Computed values

When TaMoCo4Al2 (P4/mmm) (+1.5% biaxial strain in the (001) plane) is calculated with GGA-PBEsol, the lattice strain Δd/d_0 of the (001) planes is -1.752 %. We ran r²SCAN on NbHf3O8 (#115) ((001) biaxial strain, ε = -1.5%) and found that its lattice strain Δd/d_0 of the (001) planes is 0.785 %.